DFT results

W3VSi8 [C2/m] was studied in DFT (PBE), where its cell volume per atom equals 13.5 Å³/atom.
Within DFT (PBEsol), CoPtNi2Si4 [Pm] (+2% axial strain along [001] at fixed cross-section) is found to have a density of states N(E) averaged over approximately E_F ± 0.2 eV of 0.283 states/eV per atom, a strain energy of 4.273 meV per atom and an axial stress under uniaxial loading (tensile positive) of 5.533 GPa.
Mg2FeZn2O5 [C2/m] was studied in DFT (r2SCAN), where its maximum site-projected spin moment equals 3.610 Bohr magnetons.
Cd2InAl3O8 [Cm] (biaxially strained by +4.5% in the (001) plane) was studied in AM05, where its calculated minimum vertical band gap equals 0.979 eV.
Within PBE+U, Sr2TiMnO6 [P4/mmm] (at p = 4 GPa) (remark: not the ground state; doubtful) is found to have a density of states N(E) averaged over approximately E_F ± 0.2 eV of 0.075 states/eV per atom and a near-E_F spin polarization of -8.19 %.
Within LDA (VWN), Co2NiAl3 [P-3m1] is found to have a net magnetization of 0.12 μB/atom.
Within HSE06@PBE, Si5GeN8 [Pm] (under uniaxial strain of -3% in the [100] direction) is found to have a calculated band gap E_g of 5.34 eV.
Fe3NiB2 [Cmcm] was studied in rSCAN, where its density of states N(E) averaged over approximately E_F ± 0.4 eV equals 0.492 states/eV per atom, its near-E_F spin polarization equals -38.31 % and its maximum site-projected spin moment equals 2.550 Bohr magnetons.
WMoS3Se [P3m1] (under uniaxial strain of -1.5% in the [0001] direction) was studied in PBE+D3(BJ) (remark: doubtful), where its total (electronic + ionic) dielectric constant equals 13.2.
ZrMo2ReS8 [P3m1] was studied in DFT (LDA), where its maximum site-projected spin moment equals 0.160 Bohr magnetons.
Sn2GeSiO8 [P2/m] (biaxially strained by -3% in the (001) plane) was studied in DFT (PBEsol), where its lowest q = 0 optical phonon frequency ν_opt (minus sign if imaginary) equals 126.3 cm⁻¹, its mean electronic dielectric constant ε_∞ equals 4.223 and its directionally averaged long-wavelength refractive index equals 2.055.
Within DFT (PBEsol), SnSi6C7 [R3m] (+1.5% uniaxial strain along [1-100]) is found to have a cell volume per atom of 11.2 Å³/atom.